Calculated properties

Y6CP2S3 in C2/m
functional: OFR2
density of states within about 0.4 eV of the Fermi level: 0.260 states/eV per atom

Ru3CuPtNi7 in Pmmm, lattice fixed to that of Fe3CuPtNi7
functional: HSE06
density of states within about 0.4 eV of the Fermi level: 0.963 states/eV per atom

CaCuAuSn2 in Cm
functional: r2SCAN
density of states within about 0.4 eV of the Fermi level: 0.359 states/eV per atom
energy relative to the P2/c order: -2.527 meV/atom

ordered Mo0.25W0.75Rh2 in Cm, Cm site ordering
functional: HSE06
density of states within about 0.4 eV of the Fermi level: 0.531 states/eV per atom